First-principles data

We ran RPBE//rev-vdW-DF2 on the reaction WOI* → WO* + I* on W(110) (remark: the top lies below the separated reactants or products) and found that its activation barrier from the adsorbed reactant is 0.34 eV.
We ran optB88-vdW//rev-vdW-DF2 on dissociation of adsorbed PF3 into PF2* and F* on Si-terminated Mo3Si(110) (remark: the same calculation in rev-vdW-DF2 missed its lab check) and found that its activation barrier from the adsorbed reactant is 0.86 eV and its energy of the transition state relative to the gas-phase reactant is -0.57 eV.
When *NH2NH → *NHNH + *H over Mo(110) is calculated with RPBE//rev-vdW-DF2, the activation barrier from the adsorbed reactant is 1.10 eV.
When the elementary step CN* -> C* + N* on the Co(0001) surface is calculated with r²SCAN+rVV10//rev-vdW-DF2 (remark: the same calculation in rev-vdW-DF2 missed its lab check), the activation barrier from the adsorbed reactant is 2.40 eV.
We ran optB88-vdW//rev-vdW-DF2 on splitting of surface-bound Ir(CF3C(O)CC(CF3)O)(CO)2 into surface-bound Ir(CO)2 and CF3C(O)CC(CF3)O on iridium(111) (remark: the same calculation in rev-vdW-DF2 missed its lab check; the barrier may be far too high, as the path may not begin at the reactant's lowest pose) and found that its activation barrier from the adsorbed reactant is 0.45 eV.
We ran optB88-vdW//rev-vdW-DF2 on *CH3CH2CH2CH2 → *CH3CH2CHCH2 + *H over Rh(211) (remark: the same calculation in rev-vdW-DF2 missed its lab check) and found that its activation barrier from the adsorbed reactant is 0.14 eV.
We ran RPBE//rev-vdW-DF2 on the reaction SiHF3* → SiF3* + H* on Ru/Si-terminated CsCl-type RuSi(110) (remark: a pose with a barely broken bond is lower; the path may rise further; it probably has a faster way to split; only an estimate, as no saddle converged; the reactant is unbound in this method, so this means little; the top lies below the separated reactants or products) and found that its activation barrier from the adsorbed reactant is -0.04 eV.
When the reaction Ru(PhEt)(chd)* → Ru(PhEt)* + chd* on Ru(0001) precovered with 10.1 H per nm² (1.59 nm² cell, PhEt: ethylbenzene, chd: 1,3-cyclohexadiene) is calculated with r²SCAN+rVV10//rev-vdW-DF2 (remark: the same calculation in rev-vdW-DF2 missed its lab check on clean surfaces' barriers; the search may have missed a lower arrangement of the layer; only an estimate, as no saddle converged), the activation barrier from the adsorbed reactant is 3.96 eV and the energy of the transition state relative to the gas-phase reactant is 1.94 eV.